{"compound": "bond-breaking step (CH3)3CNH2* → CH3C(CH2)(CH3)NH2* + hydrogen adatom on ruthenium (0001) with a preadsorbed NH density of 7.9 nm⁻²", "system": "simulation cell of 1.02 nm² in the surface plane", "method": "rev-vdW-DF2", "remark": "this method missed its lab check on clean surfaces' barriers; any barrier to entering the layer is left out", "apparent activation energy relative to the gas-phase reactant [eV]": 0.02}